Formula & System & Theory & Remark & Result \\
\hline
F-Si(100) surface (2×1, 1 F on each dimer atom) & etch step (*Si)2(*SiF)SiF + H2O(g) → (*Si)2(*SiF)Si(OH) + HF(g) (H2O replacing F), 1.18 nm² slab model & HSE06-D3(BJ)//r²SCAN+rVV10 with a CCSD(T) cluster correction & not checked against measurements & energy of adsorption before reaction (negative = favourable) -0.53 eV; ΣE(isolated products) − ΣE(isolated reactants) 0.27 eV; reaction energy from separated reactants to adsorbed products -0.17 eV; desorption energy E$_{des}$ of the volatile product 0.43 eV \\
Ge(111), with one H on each top Ge atom & etch step (*Ge)SiI3 + I2(g) → *GeI + SiI4(g) (I2 breaking the last Si-Ge back bond), 1.25 nm² cell & r²SCAN+rVV10 & not checked against measurements & energy of adsorption before reaction (negative = favourable) -0.51 eV; ΣE(isolated products) − ΣE(isolated reactants) -1.30 eV; reaction energy from separated reactants to adsorbed products -1.72 eV; desorption energy E$_{des}$ of the volatile product 0.42 eV \\
β-Si3N4(0001) with 6.0 NH2 and 6.0 NH per nm² & etch step (*N)2(*NH)Si(NH2) + H2O(g) → (*N)2Si(NH2)(OH)···*NH2 (H2O adding across the Si-N back bond (to *NH)), 1.50 nm² cell & ωB97M-V//r²SCAN+rVV10 & not checked against measurements & adsorption energy of the reactant in the initial state, negative when bound -0.39 eV; energy of the product relative to the separated reactants 1.05 eV \\
α-cristobalite SiO2(101) with 4.9 F per nm² & ligand transfer F* + BBr3 → Br* + BFBr2, which hands Br to a top Si atom (originally bonded to 3 O and 1 F), 1.63 nm² cell & RPBE//r²SCAN+rVV10 & not checked against measurements & adsorption energy of the reactant in the initial state, negative when bound 0.27 eV; energy change of reaction, separated reactants to products after desorption -0.01 eV; reaction energy from the separated reactants to the adsorbed products, before desorption 0.20 eV; desorption energy of the volatile product -0.21 eV \\
clean (100) surface of ZrN & etch step *NH + HBr(g) → Br (on 1 Zr) + *NH-H (HBr splitting its H-Br bond; once the site has reacted with 1 HBr), A = 1.36 nm² per surface cell & rev-vdW-DF2//r²SCAN+rVV10 & not checked against measurements & adsorption energy of the reactant in the initial state, negative when bound -0.73 eV; energy of the product relative to the separated reactants -1.96 eV \\
unmodified β-Ga$_2$O$_3$(010) surface & ligand transfer O* + PCl3 → O-PCl2* + Cl*, which hands Cl to a top Ga atom (originally bonded to 3 O), A = 1.37 nm² per surface cell & r²SCAN+rVV10 & not checked against measurements; the surface is metastable, as it has a lower form & adsorption energy of the reactant in the initial state, negative when bound -1.34 eV; energy of the product relative to the separated reactants -3.48 eV \\
otherwise H-covered Si(001) with a (2×1) reconstruction & reaction Ga(CH3)3(g) → Ga(CH3)2* + CH3* (dissociative adsorption) at the two atoms of one dimer (bare Ge and bare Ge), lateral cell area of 2.36 nm² & HSE06-D3(BJ)//r²SCAN+rVV10 with a ωB97M-V cluster correction & not checked against measurements & ΔE$_{ads}$ before reaction (negative if bound) -0.70 eV; E(product) − E(separated reactants) -2.40 eV \\
fluorinated w-ZnO(10-10) (11.9 F/nm²) & ligand transfer F* + AlCl(CH3)2 → CH3* + AlFCl(CH3), which hands CH3 to a top Zn atom (originally bonded to 4 F and 1 O), A = 1.34 nm² per surface cell & rev-vdW-DF2//r²SCAN+rVV10 & not checked against measurements; the surface is metastable, as it has a lower form & adsorption energy of the reactant in the initial state, negative when bound -1.69 eV; energy change of reaction, separated reactants to products after desorption -0.43 eV; reaction energy from the separated reactants to the adsorbed products, before desorption -2.01 eV; desorption energy of the volatile product 1.58 eV; overall reaction energy for the lowest-energy surface structure found, separated reactants to separated products -0.66 eV \\
fluorinated monoclinic HfO2(-111), with 18.3 F per nm² & ligand transfer F* + HCOOH → HCOO* + HF, which hands HCOO to a top Hf atom (originally bonded to 5 F and 3 O), 1.31 nm² cell & HSE06-D3(BJ)//r²SCAN+rVV10 & not checked against measurements; the starting site has a lower form; the surface is metastable, as it has a lower form & adsorption energy of the reactant in the initial state, negative when bound -1.25 eV; reaction energy from the separated reactants to the adsorbed products, before desorption 0.12 eV; overall reaction energy for the lowest-energy surface structure found, separated reactants to separated products -0.40 eV \\
H-covered (000-1) surface of the 4H polytype of SiC, with bilayer steps & reaction SiH2(g) + H* → SiH3* (insertion in a surface bond) at a surface Si atom at a step's edge, lateral cell area of 2.62 nm² & ωB97M-V//r²SCAN+rVV10 & not checked against measurements; a structure isn't fully relaxed & ΔE$_{ads}$ before reaction (negative if bound) -0.97 eV; E(product) − E(separated reactants) -2.33 eV \\
clean Ru(0001) surface & etch step HCl(g) → Cl (on 3 Ru) + H (on 3 Ru) (HCl breaking its H-Cl bond), A = 1.01 nm² per surface cell & rev-vdW-DF2//r²SCAN+rVV10 & not checked against measurements & adsorption energy of the reactant in the initial state, negative when bound -0.35 eV; energy of the product relative to the separated reactants -2.24 eV \\
bare α-Al2O3(0001) & etch step CH3F(g) → CH3 (on 1 O) + F (on 1 Al) (CH3F breaking its C-F bond), 1.37 nm² cell & RPBE//r²SCAN+rVV10 & not checked against measurements & adsorption energy of the reactant in the initial state, negative when bound -0.45 eV; energy of the product relative to the separated reactants -1.22 eV \\
a-InGaZnO$_4$ slab with a surface OH concentration of 6.9 per nm² & reaction O-H* + SiCl4 → O-SiCl3* + HCl (first ligand exchange), lateral cell size 1.16 nm² & RPBE//r²SCAN+rVV10 & not checked against measurements; one patch of a glass that a learned potential made & pre-reaction adsorption energy (negative = energetically favorable) 1.04 eV; final-state energy with the by-product desorbed, referenced to the isolated reactants -0.40 eV; reaction energy from isolated reactants to adsorbed products (before desorption) -0.10 eV; E$_{des}$ of the gas-phase product -0.30 eV \\
bare AlN(10-10) & etch step NF3(g) → 3 F (each on 1 Al) + N (on 1 Al and 1 N) (NF3 breaking its N-F bond), 0.93 nm² cell & HSE06-D3(BJ)//r²SCAN+rVV10 & not checked against measurements & energy of adsorption before reaction (negative = favourable) -0.47 eV; energy change on forming the product from the separated reactants -10.34 eV \\
clean (100) surface of MgO & ligand transfer O* + NbF5 → O-NbF4* + F*, which hands F to a top Mg atom (originally bonded to 5 O), A = 1.41 nm² per surface cell & rev-vdW-DF2//r²SCAN+rVV10 & not checked against measurements & adsorption energy of the reactant in the initial state, negative when bound -2.68 eV; energy of the product relative to the separated reactants -0.26 eV \\